gaseous Rh(CO)(CNMe), name: carbonyl(methyl isocyanide)rhodium by binary-encounter-Bethe (BEB) theory on G0W0 levels//ωB97X-D3(BJ) (remark: not checked against measurements) => total electron-impact ionization cross section at 50 eV 16.7 Å², total electron-impact ionization cross section at 70 eV 17.6 Å², total electron-impact ionization cross section at 100 eV 17.3 Å², total electron-impact ionization cross section at 200 eV 14.1 Å², total electron-impact ionization cross section at 500 eV 8.47 Å², total electron-impact ionization cross section at 1000 eV 5.19 Å²
In-Zn-O in the amorphous phase (In:Zn at. ratio 1:1), O atom (of those within 4 Å) whose 1s level changes most at an O vacancy (charge 0) by LAK with a full core hole on r2SCAN geometries (remark: such values missed their lab check; a learned potential made the glass; some sites may ionize in a larger cell; some sites aren't minima in HSE06; some sites include a lasting rearrangement of the glass) => centroid of the O K-edge absorption (over 528 to 548 eV, with 1 eV broadening, calibrated to ZnO's measured peak, mean over the 3 sites where it's bonded to 3 In and 1 Zn) 538.46 eV, centroid of the O K-edge absorption (over 528 to 548 eV, with 1 eV broadening, calibrated to ZnO's measured peak, mean over the 7 sites where it's bonded to 1 In and 3 Zn) 538.47 eV, shift of the onset of the O K-edge absorption (relative to the same atom without the defect, mean over 25 sites) -0.21 eV, shift of the onset of the O K-edge absorption (relative to the same atom without the defect, lowest of 25 sites) -0.74 eV, shift of the onset of the O K-edge absorption (relative to the same atom without the defect, highest of 25 sites) 0.33 eV, scatter (1σ) of the shift of the onset of the O K-edge absorption (over 25 sites) 0.25 eV